| Formula | Case | Theory | Remark | Result |
|---|---|---|---|---|
| cluster of 5 Rh atoms on the bare (010) surface of α-MoO3 | energetically best mounded or standing shape | r²SCAN+rVV10 | an atom lies within the surface | shortest Rh-Rh distance within the cluster 2.56 Å; shortest distance to a surface O atom 1.95 Å; net Bader charge on the cluster 2.40 e; net Hirshfeld spin moment on the cluster 0.1 μB; adhesion energy against the free cluster frozen in this shape (positive if bound) 9.57 eV |
| melt-quenched amorphous InGaZnO4 (quench rate 3 K/ps) | In atom (bonded to 5 O; 3.80 Å from the defect) at an O vacancy holding one H (charge -1; as H on metal; the missing O was bonded to 1 In, 1 Ga and 2 Zn; nearest metals Ga at 1.7 Å, Zn at 1.9 Å, In at 2.4 Å, Zn at 2.5 Å and Ga at 3.5 Å) | LAK on r²SCAN geometries | such values missed their lab check, which had only other elements; a learned potential made the glass; it may ionize in a larger cell; metals trap two of the electrons, and in HSE06 such forms are almost never as stable as charge +1 | quadrupole coupling C_Q of ¹¹⁵In -226 MHz |